Task: estimate the HSE06 hybrid DFT result for Ba2Sb (space group Fm-3m, No. 225).
Answer: density of states within about 0.2 eV of the Fermi level 0.532 states/eV per atom, mean Fermi velocity 4.699 10⁵ m/s, shear modulus (Hill average) 10.84 GPa, Young's modulus (Hill average) 28.42 GPa, elastic constant C11 48.23 GPa and elastic constant C12 13.50 GPa

Task: estimate the vdW-DF-cx result for Hf2Nb3N4 (space group P-3m1, No. 164).
Answer: density of states within about 0.2 eV of the Fermi level 0.348 states/eV per atom

Task: estimate the DFT (PBEsol) result for MoPt2-type VNi2 (+1.6% biaxial strain in the (010) plane, other dimensions held).
Answer: density of states within about 0.2 eV of the Fermi level 0.892 states/eV per atom, mean Fermi velocity 3.322 10⁵ m/s, energy relative to the unstrained cell 8.363 meV/atom and mean in-plane stress, positive in tension 7.243 GPa

Task: estimate the r2SCAN meta-GGA result for ZrNbRe2 (space group P4/mmm) (+2.25% shear strain between [100] and [001]).
Answer: density of states within about 0.2 eV of the Fermi level 0.574 states/eV per atom, mean Fermi velocity 5.494 10⁵ m/s, energy relative to the unstrained cell 2.537 meV/atom and shear stress 2.179 GPa

Task: estimate the optB88-vdW result for TaIrGe (space group P-6m2, No. 187).
Answer: density of states within about 0.2 eV of the Fermi level 0.279 states/eV per atom

Q: What does HSE03+SOC give for η-AuSn4 (space group Ccce, No. 68) (+1.6% biaxial strain in the (001) plane)?
A: The density of states within about 0.2 eV of the Fermi level is 0.418 states/eV per atom, the energy relative to the unstrained cell is 3.810 meV/atom and the mean in-plane stress, positive in tension is 1.368 GPa.

Q: What does r2SCAN-L give for Ga4PN2Sb (space group R3m) (remark: doubtful: the cells may differ in a second way, such as a distortion that only some of them made, so their differences needn't come from the stated change)?
A: The density of states within about 0.2 eV of the Fermi level is 0.199 states/eV per atom.

Q: What does r2SCAN meta-GGA give for SrHgCu2As2 (space group P-3m1, No. 164)?
A: The density of states within about 0.2 eV of the Fermi level is 0.261 states/eV per atom.